Computed values

- Ca1 Cd1 Ge1 P2 [P63mc, #186]: DFT-PBEsol average volume per atom 22.7 Å³/atom
- N3 Ti2 Zr1 [I4/mmm, #139], (110) surface, 6.5 Å film: PET-OMAD-S (machine-learned potential) specific surface energy 1.29 J m-2
- Cu2 Ni1 Pt1 [C2/m, #12], (010) surface, 5.3 Å film: DFT-PBEsol specific surface energy 2.32 J m-2
- MnP-type ZrTe [Pnma], (010) surface, 9.3 Å film: DFT-PBEsol nearest-neighbor distance averaged over all atoms 2.811 Å, slab thickness between the outermost nuclei 7.957 Å, shortest interatomic distance 2.753 Å